bare TiN(100) slab, MoO2Cl2 adsorbed on a full inhibitor layer of acetic acid (bound by AcOH → C2H3O2* + ½ H2; 5.6 per nm²), lateral cell area: 1.78 nm² / transition-state theory on optB88-vdW//r2SCAN+rVV10 (remark: not checked against measurements; the adsorbed precursor is ionized, so this holds only at about one per cell; with estimated vibrations) / Arrhenius activation energy for molecular desorption (400 °C) 0.65 eV / log10 of the rate coefficient for molecular desorption in s⁻¹ at 250 °C 10.2 / log10 of the rate coefficient for molecular desorption in s⁻¹ at 400 °C 11.6 / log10 of the rate coefficient for molecular desorption in s⁻¹ at 550 °C 12.5
amorphous Si3N4 with 4.3 NH2 and 4.3 NH per nm², MoCl5 adsorbed on a full inhibitor layer of acetic acid (bound by AcOH + NH2* → C2H3O2* + NH3; 4.3 per nm²), less one molecule per cell,, 1.16 nm² cell / transition-state theory on optB88-vdW//r2SCAN+rVV10 (remark: not checked against measurements; one patch of a glass that a learned potential made; the slab has a lower form; with estimated vibrations) / Arrhenius activation energy for molecular desorption (400 °C) 1.36 eV / log10 of the rate coefficient for molecular desorption in s⁻¹ at 250 °C 6.0 / log10 of the rate coefficient for molecular desorption in s⁻¹ at 400 °C 8.9 / log10 of the rate coefficient for molecular desorption in s⁻¹ at 550 °C 10.8
a-Al2O3 slab with 7.2 surface OH per nm², Mo(CO)6 adsorbed on a full inhibitor layer of HCOOH (bound by HCOOH + OH* → CHO2* + H2O; 4.5 per nm²), lateral cell area: 1.11 nm² / transition-state theory on optB88-vdW//r2SCAN+rVV10 (remark: not checked against measurements; one patch of a glass that a learned potential made; the slab has a lower form; with estimated vibrations) / Arrhenius activation energy for molecular desorption (250 °C) 0.64 eV / log10 of the rate coefficient for molecular desorption in s⁻¹ at 150 °C 8.8 / log10 of the rate coefficient for molecular desorption in s⁻¹ at 250 °C 10.3 / log10 of the rate coefficient for molecular desorption in s⁻¹ at 350 °C 11.3
a-TiO2 slab with 4.1 surface OH per nm², bis(ethylcyclopentadienyl)ruthenium adsorbed on a full inhibitor layer of 3-hexyne (bound by hexyne + H* → C6H11*; 2.7 per nm²), less one molecule per cell,, lateral cell area: 1.46 nm² / transition-state theory on r2SCAN+rVV10 (remark: not checked against measurements; one patch of a glass that a learned potential made; with estimated vibrations) / Arrhenius activation energy for molecular desorption (250 °C) 0.97 eV / log10 of the attempt frequency for molecular desorption in s⁻¹ at 250 °C 18.2 / log10 of the rate coefficient for molecular desorption in s⁻¹ at 150 °C 6.7 / log10 of the rate coefficient for molecular desorption in s⁻¹ at 250 °C 8.9 / log10 of the rate coefficient for molecular desorption in s⁻¹ at 350 °C 10.4
bare tungsten(110), MoO2Cl2 adsorbed on a full inhibitor layer of butanethiol (bound by BuSH → C4H9* + S* + ½ H2; 2.7 per nm²), lateral cell area: 1.48 nm² / transition-state theory on rev-vdW-DF2//r2SCAN+rVV10 (remark: not checked against measurements; the adsorbed precursor is ionized, so this holds only at about one per cell; with estimated vibrations) / Arrhenius activation energy for molecular desorption (400 °C) 0.63 eV / log10 of the rate coefficient for molecular desorption in s⁻¹ at 250 °C 10.3 / log10 of the rate coefficient for molecular desorption in s⁻¹ at 400 °C 11.7 / log10 of the rate coefficient for molecular desorption in s⁻¹ at 550 °C 12.6
bare a-HfO2, MoCl5 adsorbed on a full inhibitor layer of (dimethylamino)trimethylsilane (bound by SiMe3(NMe2) → SiC3H9* + C2H6N*; 0.8 per nm²), lateral cell area: 1.19 nm² / transition-state theory on rev-vdW-DF2//r2SCAN+rVV10 (remark: not checked against measurements; one patch of a glass that a learned potential made; with estimated vibrations) / Arrhenius activation energy for molecular desorption (400 °C) 2.54 eV / log10 of the rate coefficient for molecular desorption in s⁻¹ at 250 °C -7.7 / log10 of the rate coefficient for molecular desorption in s⁻¹ at 400 °C -2.2 / log10 of the rate coefficient for molecular desorption in s⁻¹ at 550 °C 1.2
bare Ru(0001), trimethylaluminium adsorbed on a full inhibitor layer of aniline (bound by aniline → C6H6N* + ½ H2; 1.9 per nm²), 1.57 nm² cell / transition-state theory on r2SCAN+rVV10 (remark: not checked against measurements; with estimated vibrations) / Arrhenius activation energy for molecular desorption (250 °C) 1.59 eV / log10 of the attempt frequency for molecular desorption in s⁻¹ at 250 °C 18.5 / log10 of the rate coefficient for molecular desorption in s⁻¹ at 150 °C -0.4 / log10 of the rate coefficient for molecular desorption in s⁻¹ at 250 °C 3.2 / log10 of the rate coefficient for molecular desorption in s⁻¹ at 350 °C 5.6
a-SiO2 slab with 4.1 surface OH per nm², butyltrihydroxysilane adsorbed, lateral cell area: 1.45 nm² / transition-state theory on ωB97M-V//r2SCAN+rVV10 (remark: not checked against measurements; one patch of a glass that a learned potential made; the slab has a lower form) / Arrhenius activation energy for molecular desorption (250 °C) 1.27 eV / log10 of the rate coefficient for molecular desorption in s⁻¹ at 150 °C 5.1 / log10 of the rate coefficient for molecular desorption in s⁻¹ at 250 °C 8.0 / log10 of the rate coefficient for molecular desorption in s⁻¹ at 350 °C 10.0 / log10 of the rate coefficient for molecular desorption in s⁻¹ at 450 °C 11.4
Cu2O(100) with a bridging OH density of 5.6 nm⁻², as a model of the native oxide on Cu, bis(2,4-dimethylpentadienyl)ruthenium adsorbed, lateral cell area: 1.43 nm² / transition-state theory on rev-vdW-DF2//r2SCAN+rVV10 (remark: not checked against measurements) / Arrhenius activation energy for molecular desorption (250 °C) 0.64 eV / log10 of the rate coefficient for molecular desorption in s⁻¹ at 150 °C 10.2 / log10 of the rate coefficient for molecular desorption in s⁻¹ at 250 °C 11.7 / log10 of the rate coefficient for molecular desorption in s⁻¹ at 350 °C 12.7
bare platinum(111), tetrakis(dimethylamido)hafnium adsorbed, lateral cell area: 1.07 nm² / transition-state theory on r2SCAN+rVV10 (remark: its electronic state is in doubt) / Arrhenius activation energy for molecular desorption (250 °C) 4.17 eV / log10 of the attempt frequency for molecular desorption in s⁻¹ at 250 °C 23.7 / log10 of the rate coefficient for molecular desorption in s⁻¹ at 150 °C -26.0 / log10 of the rate coefficient for molecular desorption in s⁻¹ at 250 °C -16.5 / log10 of the rate coefficient for molecular desorption in s⁻¹ at 350 °C -10.0 / log10 of the rate coefficient for molecular desorption in s⁻¹ at 450 °C -5.4
bare molybdenum(110), MoCl5 adsorbed on a full inhibitor layer of HCOOH (bound by HCOOH → CHO2* + ½ H2; 7.2 per nm²), lateral cell area: 1.54 nm² / transition-state theory on optB88-vdW//r2SCAN+rVV10 (remark: not checked against measurements; each molecule is taken to wait as the bound ion; the adsorbed precursor is ionized, so this holds only at about one per cell; with estimated vibrations) / Arrhenius activation energy for molecular desorption (400 °C) 1.47 eV / log10 of the rate coefficient for molecular desorption in s⁻¹ at 250 °C 2.6 / log10 of the rate coefficient for molecular desorption in s⁻¹ at 400 °C 5.8 / log10 of the rate coefficient for molecular desorption in s⁻¹ at 550 °C 7.8
bare copper(111), tetrakis(dimethylamido)hafnium adsorbed on a full inhibitor layer of CF3COOH (bound by CF3COOH → C2O2F3* + ½ H2; 6.1 per nm²), lateral cell area: 1.48 nm² / transition-state theory on rev-vdW-DF2//r2SCAN+rVV10 (remark: not checked against measurements; the adsorbed precursor is ionized, so this holds only at about one per cell; with estimated vibrations) / Arrhenius activation energy for molecular desorption (250 °C) 0.84 eV / log10 of the rate coefficient for molecular desorption in s⁻¹ at 150 °C 9.1 / log10 of the rate coefficient for molecular desorption in s⁻¹ at 250 °C 11.0 / log10 of the rate coefficient for molecular desorption in s⁻¹ at 350 °C 12.3
a-Ta2O5 slab with 4.7 surface OH per nm², MoOCl4 adsorbed, lateral cell area: 1.27 nm² / transition-state theory on ωB97M-V//r2SCAN+rVV10 (remark: not checked against measurements; includes a surface proton's move; one patch of a glass that a learned potential made; the slab has a lower form) / Arrhenius activation energy for molecular desorption (250 °C) 1.53 eV / log10 of the rate coefficient for molecular desorption in s⁻¹ at 150 °C -0.9 / log10 of the rate coefficient for molecular desorption in s⁻¹ at 250 °C 2.6 / log10 of the rate coefficient for molecular desorption in s⁻¹ at 350 °C 5.0 / log10 of the rate coefficient for molecular desorption in s⁻¹ at 450 °C 6.7